1. orthorhombic CeBeH5 (space group Imm2, orthorhombic): r²SCAN ρλ along the worst axis 138 ×10⁻¹⁶ Ω m², charge-current spin polarization Pj -8 %